Computed values

Task: estimate the r2SCAN-D4//ωB97X-D3(BJ) result for the gas-phase dissociative ionization e⁻ + CF2=CH → CF2⁺ + CH + 2 e⁻ (parent molecule: 2,2-difluorovinyl radical) (remark: not checked against measurements).
Answer: thermochemical reaction threshold ΔE(0 K) 16.40 eV

Q: What does PBE0-D3(BJ)//ωB97X-D3(BJ) give for the gas-phase dissociative electron attachment e⁻ + InF3(NHMe2) → InF2(NHMe2)⁻ + F (remark: not checked against measurements)?
A: The thermochemical reaction threshold ΔE(0 K) is 2.31 eV.

Task: estimate the r2SCAN-D4//ωB97X-D3(BJ) result for the gas-phase dissociative electron attachment e⁻ + MoCpCl(CO)3 → MoCl(CO)3⁻ + Cp (remark: not checked against measurements).
Answer: thermochemical reaction threshold ΔE(0 K) -0.39 eV

Task: estimate the r2SCAN-D4//ωB97X-D3(BJ) result for the gas-phase DEA reaction GaHI2 + e⁻ → GaHI + I⁻ (remark: not checked against measurements).
Answer: thermochemical reaction threshold ΔE(0 K) -0.01 eV

Task: estimate the PBE0-D3(BJ)//ωB97X-D3(BJ) result for the gas-phase dissociative electron attachment e⁻ + Zr(OMe)2 → Zr(OMe) + OCH3⁻ (remark: not checked against measurements; a ground state's spin is unsure).
Answer: thermochemical reaction threshold ΔE(0 K) 3.50 eV

Task: estimate the B2GP-PLYP-D3(BJ)//ωB97X-D3(BJ) result for the gas-phase dissociative electron attachment e⁻ + InH(OEt) → In(OEt) + H⁻ (remark: not checked against measurements).
Answer: thermochemical reaction threshold ΔE(0 K) 0.23 eV

Q: What does CCSD(T)//ωB97X-D3(BJ) give for the gas-phase DEA reaction PFBr2 + e⁻ → PBr2 + F⁻ (remark: not checked against measurements)?
A: The thermochemical reaction threshold ΔE(0 K) is 1.52 eV.

Q: What does ωB97M-V//ωB97X-D3(BJ) give for dissociative ionization of gaseous SiHBr2I into SiBr2I + H⁺ + 2 e⁻ by electron impact (remark: not checked against measurements)?
A: The thermochemical reaction threshold ΔE(0 K) is 17.13 eV.

Q: What does B2GP-PLYP-D3(BJ)//ωB97X-D3(BJ) give for the gas-phase dissociative electron attachment e⁻ + Hf(NMe2)2(OMe) → Hf(NMe2)(OMe)⁻ + NMe2 (remark: not checked against measurements)?
A: The thermochemical reaction threshold ΔE(0 K) is 3.73 eV.

Q: What does B2GP-PLYP-D3(BJ)//ωB97X-D3(BJ) give for the gas-phase ion-pair formation e⁻ + GeCl2(NMe2) → GeCl2⁻ + NMe2⁺ + e⁻ (remark: not checked against measurements; a ground state's spin is unsure; the ion is taken intact, though it has a lower isomer)?
A: The thermochemical reaction threshold ΔE(0 K) is 8.70 eV.

Q: What does ωB97M-V//ωB97X-D3(BJ) give for the gas-phase dissociative electron attachment e⁻ + ZrF3(NH2) → ZrF3 + NH2⁻ (remark: not checked against measurements)?
A: The thermochemical reaction threshold ΔE(0 K) is 3.69 eV.

Q: What does r2SCAN-D4//ωB97X-D3(BJ) give for GeCl2⁻ formation by electron attachment to gas-phase GeOCl2 with loss of a neutral oxygen atom (remark: not checked against measurements)?
A: The thermochemical reaction threshold ΔE(0 K) is 1.92 eV.

Task: estimate the PBE0-D3(BJ)//ωB97X-D3(BJ) result for the gas-phase dissociative electron attachment e⁻ + AlMe(OAc) → Al(OAc) + CH3⁻ (remark: not checked against measurements).
Answer: thermochemical reaction threshold ΔE(0 K) 2.04 eV

Q: What does B2GP-PLYP-D3(BJ)//ωB97X-D3(BJ) give for dissociative ionization of gaseous VO(OH)2 into V(OH)2 + O⁺ + 2 e⁻ by electron impact (remark: not checked against measurements)?
A: The thermochemical reaction threshold ΔE(0 K) is 19.91 eV.

Task: estimate the B2GP-PLYP-D3(BJ)//ωB97X-D3(BJ) result for the gas-phase dissociative ionization e⁻ + In(acac)3 → In(acac)2 + acac⁺ (rearranged) + 2 e⁻ (acac: acetylacetonato) (remark: not checked against measurements).
Answer: thermochemical reaction threshold ΔE(0 K) 12.32 eV

Task: estimate the B2GP-PLYP-D3(BJ)//ωB97X-D3(BJ) result for the gas-phase dissociative ionization e⁻ + AsHMe → AsMe + H⁺ + 2 e⁻ (remark: not checked against measurements).
Answer: thermochemical reaction threshold ΔE(0 K) 16.39 eV

Task: estimate the PBE0-D3(BJ)//ωB97X-D3(BJ) result for the gas-phase ion-pair formation e⁻ + H2SO4 → HOSO3⁻ + H⁺ + e⁻ (parent molecule: sulfuric acid) (remark: not checked against measurements).
Answer: thermochemical reaction threshold ΔE(0 K) 13.54 eV

Q: What does ωB97M-V//ωB97X-D3(BJ) give for the gas-phase dissociative electron attachment e⁻ + ZnH(OMe) → Zn(OMe) + H⁻ (remark: not checked against measurements)?
A: The thermochemical reaction threshold ΔE(0 K) is 2.72 eV.

Q: What does r2SCAN-D4//ωB97X-D3(BJ) give for the reaction WCl5(OH)(g) + e⁻ → WCl4(OH)⁺(g) + Cl(g) + 2e⁻ (remark: not checked against measurements)?
A: The thermochemical reaction threshold ΔE(0 K) is 10.55 eV.

Task: estimate the B2GP-PLYP-D3(BJ)//ωB97X-D3(BJ) result for the gas-phase ion-pair formation e⁻ + SiH2(OEt)2 → SiH2(OEt)⁻ + OEt⁺ (rearranged) + e⁻ (remark: not checked against measurements).
Answer: thermochemical reaction threshold ΔE(0 K) 10.11 eV

Q: What does PBE0-D3(BJ)//ωB97X-D3(BJ) give for dissociative ionization of gaseous Ga(O)H into GaO + H⁺ + 2 e⁻ by electron impact (remark: not checked against measurements)?
A: The thermochemical reaction threshold ΔE(0 K) is 16.48 eV.

Q: What does PBE0-D3(BJ)//ωB97X-D3(BJ) give for the gas-phase ion-pair dissociation e⁻ + RhHCl2 → RhCl2⁺ + H⁻ + e⁻ (remark: not checked against measurements; a ground state's spin is unsure)?
A: The thermochemical reaction threshold ΔE(0 K) is 11.68 eV.

Q: What does B2GP-PLYP-D3(BJ)//ωB97X-D3(BJ) give for the gas-phase dissociative electron attachment e⁻ + Cr(PF3)2 → Cr(PF3)⁻ + PF3 (remark: not checked against measurements; spin-contaminated)?
A: The thermochemical reaction threshold ΔE(0 K) is -0.40 eV.

Task: estimate the CCSD(T)//ωB97X-D3(BJ) result for the gas-phase dissociative ionization e⁻ + HNEt2 → NEt2⁺ (rearranged) + H + 2 e⁻ (parent molecule: diethylamine).
Answer: thermochemical reaction threshold ΔE(0 K) 9.08 eV

Task: estimate the PBE0-D3(BJ)//ωB97X-D3(BJ) result for the gas-phase dissociative ionization e⁻ + NbS2 → NbS⁺ + S + 2 e⁻ (remark: not checked against measurements).
Answer: thermochemical reaction threshold ΔE(0 K) 12.24 eV

Task: estimate the ωB97M-V//ωB97X-D3(BJ) result for the gas-phase dissociative electron attachment e⁻ + Co(SiH3) → Co⁻ + SiH3 (remark: not checked against measurements).
Answer: thermochemical reaction threshold ΔE(0 K) 1.67 eV

Task: estimate the B2GP-PLYP-D3(BJ)//ωB97X-D3(BJ) result for the gas-phase dissociative electron attachment e⁻ + SiH2(NCMe) → SiH(NCMe) + H⁻ (NCMe: acetonitrile) (remark: not checked against measurements).
Answer: thermochemical reaction threshold ΔE(0 K) 2.56 eV

Q: What does r2SCAN-D4//ωB97X-D3(BJ) give for the gas-phase dissociative electron attachment e⁻ + LaH2(NH2) → LaH(NH2)⁻ + H (remark: not checked against measurements)?
A: The thermochemical reaction threshold ΔE(0 K) is 2.32 eV.

Q: What does r2SCAN-D4//ωB97X-D3(BJ) give for the gas-phase dissociative electron attachment e⁻ + V(O)Me2 → VMe2⁻ + O (remark: not checked against measurements)?
A: The thermochemical reaction threshold ΔE(0 K) is 6.18 eV.

Q: What does B2GP-PLYP-D3(BJ)//ωB97X-D3(BJ) give for the reaction NbO(OH)(g) + e⁻ → Nb(OH)⁺(g) + O(g) + 2e⁻ (remark: not checked against measurements)?
A: The thermochemical reaction threshold ΔE(0 K) is 14.14 eV.

Task: estimate the B2GP-PLYP-D3(BJ)//ωB97X-D3(BJ) result for the gas-phase dissociative ionization e⁻ + GaMe2(NMe3) → GaMe(NMe3) + CH3⁺ + 2 e⁻ (remark: not checked against measurements).
Answer: thermochemical reaction threshold ΔE(0 K) 11.43 eV

Task: estimate the r2SCAN-D4//ωB97X-D3(BJ) result for the gas-phase ion-pair dissociation e⁻ + SnO(OH) → Sn(OH)⁺ + O⁻ + e⁻ (remark: not checked against measurements).
Answer: thermochemical reaction threshold ΔE(0 K) 9.02 eV